| Formula | Theory | Vibrational Helmholtz free energy at 50 K [meV/atom] | Vibrational Helmholtz free energy at 100 K [meV/atom] | Vibrational Helmholtz free energy at 200 K [meV/atom] | Vibrational Helmholtz free energy at 298 K [meV/atom] | Vibrational Helmholtz free energy at 600 K [meV/atom] | Vibrational Helmholtz free energy at 1000 K [meV/atom] |
|---|---|---|---|---|---|---|---|
| diaspore-type gallium oxyhydroxide | r2SCAN | 134 | 133 | 128 | 118 | 58 | -69 |